DFT results

orthorhombic C₃N₅Ta₈ (Pmm2), Pmm2 configuration, 46% heteroatomic pairs | LDA (remark: doubtful: it includes the strain energy of another functional's geometry) | total energy minus that of the Pmmm configuration in which 58% of pairs are unlike 9.838 meV atom⁻¹